Q: What does r2SCAN with HSE06 band edges give for a substitutional nickel impurity at the magnesium site in ordered Mg0.75Hg0.25O (space group Cmmm, orthorhombic) (site 2a: 0 0 0)?
A: The classical nonradiative multiphonon (NMP) barrier for electron capture in charge state +2 is 0.05 eV.

Task: estimate the r2SCAN with HSE06 band edges result for interstitial N in BaHfN2 (space group P4/nmm) (remark: further charges may be stable).
Answer: classical nonradiative multiphonon (NMP) barrier for electron capture in charge state +1 0.20 eV

Q: What does r2SCAN with HSE06 band edges give for a substitutional niobium impurity at the zirconium site in Zr2WO12P2 (space group Pbcn, orthorhombic) (remark: further charges may be stable)?
A: The classical barrier for nonradiative hole capture in charge state 0 is 2.74 eV.

Task: estimate the r2SCAN with HSE06 band edges result for a substitutional gallium impurity at the germanium site in AlAgGe2O6 (space group C2/c, monoclinic) (remark: further charges may be stable).
Answer: classical nonradiative multiphonon (NMP) barrier for electron capture in charge state 0 0.19 eV